Calculations on BaSrZr2O6 (Fm-3m) (-1.6% biaxial strain in the (001) plane) with rigid-ion Morse (force field) yield an atomic volume of 14 Å3/atom.

With PBE+D3(BJ), we obtain for monoclinic S5 Te3 W4 (Cm) (-1.2% biaxial strain in the (100) plane) a calculated minimum vertical band gap of 0.947 eV.